Computed values

compound & system & functional & N↑ − N↓ in the atom's Voronoi cell [electrons] \\
\hline
diamond cubic elemental silicon & (Fe_i + H_i) complex, charge +1, spin 1, about Cs symmetry, nucleus: Si with 1 H at 1.72 Å, 1 Fe at 2.30 Å and 4 Si at 2.35 to 2.55 Å, 2.3 Å from the atom with the most spin & PBEsol on HSE06 geometries & 0.018 \\